crystal, system, theory, remark, isotropic part of the ¹¹⁵In hyperfine tensor [MHz], A_min(¹¹⁵In) (hyperfine principal value of smallest magnitude) [MHz], ¹¹⁵In HFCC (intermediate-magnitude principal component) [MHz], A_max(¹¹⁵In) (hyperfine principal value of largest magnitude) [MHz]
a-InGaZnO₄ obtained at a quenching rate of 270 K ps⁻¹, "In atom (neighbours O at 2.06, 2.15, 2.15, 2.15 and 2.23 Å; nearest metal Zn at 3.01 Å; 2.72 Å from the defect) at interstitial H (charge 0; as H on metal; nearest metals Zn at 1.8 Å, In at 2.1 Å, In at 2.7 Å, Ga at 3.2 Å and In at 3.5 Å)", HSE06 on r2SCAN geometries, a learned potential made the glass; the structure isn't a minimum in HSE06; this method's Ga and In couplings were 30 to 70% too small in two measured radicals; the isotropic part lacks core polarization; this form is never the stable one in HSE06, -67.8, -65.8, -67.3, -70.4